We ran PBE+U on Ni₃Sr₄F₁₄ in P6̄2m, no. 189 and found that its E_form is -3.39 eV per atom.